Relaxed structures from a DFT study of the reaction NH3(g) → NH2* + H* (dissociative adsorption; NH2 goes to the Ge adatom and H to the Ge rest atom) at an adatom and the nearest rest atom (bare Ge and bare Ge) on clean Ge(111)-2×2 with adatoms

They can include metastable forms and reference structures, such as a clean host or a free molecule. Learned potentials proposed many of the starting structures, and made any amorphous part.

A slab (Ge99H15N), relaxed in r2SCAN+rVV10 with the first 36 atoms held:
115
Lattice="13.8573 0 0 6.9286 12.0007 0 0 0 27.5" pbc="T T F"
H 0 0 6
H 6.929 0 6
H 3.464 2 6
H 10.393 2 6
H 6.929 4 6
H 13.857 4 6
H 3.464 6 6
H 10.393 6 6
H 6.929 8.001 6
H 13.857 8.001 6
H 10.393 10.001 6
H 17.322 10.001 6
Ge 0 0 7.54
Ge 6.929 0 7.54
Ge 3.464 2 7.54
Ge 10.393 2 7.54
Ge 6.929 4 7.54
Ge 13.857 4 7.54
Ge 3.464 6 7.54
Ge 10.393 6 7.54
Ge 6.929 8.001 7.54
Ge 13.857 8.001 7.54
Ge 10.393 10.001 7.54
Ge 17.322 10.001 7.54
Ge 2.309 0 8.357
Ge 9.238 0 8.357
Ge 5.774 2 8.357
Ge 12.703 2 8.357
Ge 2.309 4 8.357
Ge 9.238 4 8.357
Ge 5.774 6 8.357
Ge 12.703 6 8.357
Ge 9.238 8.001 8.357
Ge 16.167 8.001 8.357
Ge 5.774 10.001 8.357
Ge 12.703 10.001 8.357
Ge 2.303 0.004 10.806
Ge 5.775 1.999 10.758
Ge 12.703 2 10.807
Ge 9.238 4.008 10.806
Ge 16.16 3.995 10.808
Ge 5.782 6.004 10.808
Ge 12.704 6 10.763
Ge 9.239 8 10.807
Ge 16.168 7.999 10.806
Ge 5.774 10 10.763
Ge 12.711 9.996 10.807
Ge 16.167 11.991 10.807
Ge 4.631 0.018 11.586
Ge 8.063 1.999 11.587
Ge 4.631 3.98 11.589
Ge 11.56 4.02 11.605
Ge 14.988 5.999 11.606
Ge 4.632 8.021 11.606
Ge 11.561 7.978 11.606
Ge 8.06 10 11.605
Ge 18.49 11.978 11.606
Ge 15.006 1.998 11.652
Ge 8.088 6.005 11.653
Ge 15.018 9.992 11.653
Ge 4.652 0.045 14.033
Ge 8.027 1.995 14.033
Ge 4.65 3.947 14.036
Ge 14.985 1.995 14.12
Ge 11.592 4.064 14.057
Ge 8.101 6.021 14.122
Ge 14.936 5.996 14.058
Ge 11.591 7.927 14.059
Ge 4.662 8.064 14.058
Ge 8.005 9.995 14.057
Ge 15.031 9.968 14.121
Ge 18.519 11.927 14.059
Ge 10.407 1.994 14.519
Ge 17.32 6.004 14.526
Ge 10.39 9.985 14.519
Ge 3.44 1.994 14.923
Ge 6.946 4.019 14.925
Ge 13.875 11.97 14.92
Ge 0.008 0 15.011
Ge 13.865 3.989 15.009
Ge 10.39 5.994 15.011
Ge 6.935 7.989 15.009
Ge 13.864 8 15.012
Ge 17.319 9.995 15.012
Ge 10.41 1.996 16.916
Ge 17.321 6.005 16.922
Ge 10.395 9.987 16.915
Ge 3.393 1.997 17.41
Ge 6.97 4.061 17.414
Ge 13.904 11.921 17.407
Ge 13.776 4.118 17.512
Ge 10.56 6.009 17.516
Ge 13.797 7.847 17.517
Ge 6.869 8.132 17.511
Ge 17.487 9.978 17.516
Ge 20.699 11.861 17.515
Ge 5.782 1.988 17.876
Ge 9.365 0.092 18.12
Ge 12.594 1.989 18.087
Ge 9.36 3.895 18.12
Ge 16.206 4.144 18.129
Ge 5.632 6.04 18.13
Ge 16.231 7.893 18.096
Ge 9.305 8.092 18.085
Ge 12.563 9.937 18.122
Ge 9.273 11.844 18.119
Ge 12.712 5.987 18.744
Ge 5.784 9.987 18.744
Ge 10.428 1.992 19.635
Ge 10.383 9.967 19.637
Ge 17.312 6.021 19.653
N 5.77 1.984 19.966
H 5.254 1.177 20.31
H 6.722 1.942 20.324
H 5.325 2.831 20.313

A slab (Ge99H15N, net moment 2 μB), relaxed in r2SCAN+rVV10 with the first 36 atoms held:
115
Lattice="13.8573 0 0 6.9286 12.0007 0 0 0 27.5" pbc="T T F"
H 0 0 6
H 6.929 0 6
H 3.464 2 6
H 10.393 2 6
H 6.929 4 6
H 13.857 4 6
H 3.464 6 6
H 10.393 6 6
H 6.929 8.001 6
H 13.857 8.001 6
H 10.393 10.001 6
H 17.322 10.001 6
Ge 0 0 7.54
Ge 6.929 0 7.54
Ge 3.464 2 7.54
Ge 10.393 2 7.54
Ge 6.929 4 7.54
Ge 13.857 4 7.54
Ge 3.464 6 7.54
Ge 10.393 6 7.54
Ge 6.929 8.001 7.54
Ge 13.857 8.001 7.54
Ge 10.393 10.001 7.54
Ge 17.322 10.001 7.54
Ge 2.309 0 8.357
Ge 9.238 0 8.357
Ge 5.774 2 8.357
Ge 12.703 2 8.357
Ge 2.309 4 8.357
Ge 9.238 4 8.357
Ge 5.774 6 8.357
Ge 12.703 6 8.357
Ge 9.238 8.001 8.357
Ge 16.167 8.001 8.357
Ge 5.774 10.001 8.357
Ge 12.703 10.001 8.357
Ge 2.302 0.006 10.808
Ge 5.773 2.001 10.758
Ge 12.702 2.001 10.807
Ge 9.237 4.01 10.808
Ge 16.159 3.996 10.807
Ge 5.781 6.005 10.807
Ge 12.703 6.001 10.762
Ge 9.238 8.001 10.806
Ge 16.167 8.001 10.807
Ge 5.773 10.001 10.762
Ge 12.71 9.997 10.807
Ge 16.166 11.993 10.808
Ge 4.631 0.019 11.587
Ge 8.061 2 11.588
Ge 4.63 3.981 11.587
Ge 11.561 4.022 11.604
Ge 14.987 6 11.604
Ge 4.632 8.022 11.604
Ge 11.561 7.978 11.604
Ge 8.058 10 11.604
Ge 18.489 11.979 11.604
Ge 15.004 2.001 11.653
Ge 8.087 6.007 11.653
Ge 15.016 9.994 11.653
Ge 4.647 0.053 14.035
Ge 8.022 2.002 14.036
Ge 4.646 3.953 14.034
Ge 14.979 2.001 14.121
Ge 11.588 4.072 14.057
Ge 8.099 6.029 14.122
Ge 14.93 6.002 14.057
Ge 11.588 7.933 14.057
Ge 18.516 8.071 14.057
Ge 8 10.002 14.057
Ge 15.027 9.974 14.122
Ge 18.515 11.932 14.057
Ge 10.402 2.001 14.515
Ge 17.315 6.011 14.52
Ge 10.386 9.992 14.516
Ge 3.434 2.002 14.923
Ge 6.942 4.027 14.925
Ge 13.872 11.975 14.924
Ge 13.859 0.005 15.011
Ge 13.86 3.996 15.012
Ge 10.388 6.001 15.012
Ge 6.93 7.995 15.011
Ge 13.859 8.006 15.013
Ge 17.316 10.002 15.012
Ge 10.402 2.013 16.911
Ge 17.311 6.02 16.914
Ge 10.384 10.001 16.911
Ge 3.382 2.01 17.412
Ge 6.963 4.076 17.415
Ge 13.895 11.937 17.414
Ge 13.765 4.135 17.516
Ge 10.552 6.024 17.517
Ge 13.79 7.861 17.518
Ge 6.86 8.149 17.515
Ge 17.478 9.99 17.518
Ge 20.688 11.876 17.516
Ge 5.772 2.004 17.878
Ge 9.357 0.108 18.114
Ge 12.583 2.005 18.086
Ge 9.355 3.905 18.118
Ge 16.196 4.162 18.122
Ge 5.621 6.057 18.123
Ge 16.225 7.901 18.096
Ge 9.296 8.109 18.085
Ge 12.551 9.952 18.117
Ge 9.265 11.853 18.118
Ge 12.703 6.002 18.748
Ge 5.774 10.002 18.747
Ge 10.421 2.004 19.634
Ge 10.376 9.979 19.637
Ge 17.306 6.029 19.653
N 5.758 2.004 19.967
H 5.243 1.197 20.313
H 6.71 1.964 20.327
H 5.312 2.852 20.312
